| formula | space group | system | theory | remark | total energy with respect to the Pm configuration with 38% unlike-atom pairs [meV atom⁻¹] |
|---|---|---|---|---|---|
| Al3GaN4 | Cm, no. 8 | P3m1 ordering | r2SCAN+rVV10 | doubtful: it includes the strain energy of another functional's geometry | 1.769 |